DFT results

Task: estimate the rev-vdW-DF2 result for the dissociation of adsorbed AlCl3 into adsorbed AlCl2 and Cl on the F-covered, Al-terminated Al3Ti(110) surface (15.0 F nm⁻²) (1.4 nm² cell) (remark: the saddle has no imaginary mode on a rigid slab; the surface itself rearranges; counts from the reactant's rearranged layer; may include a further rebuilding of the surface).
Answer: length of the breaking Al-Cl bond in the transition state 4.37 Å, net adsorbate charge at the transition state from Bader analysis 0.12 e and zero-point energy correction to the forward activation energy 0.00 eV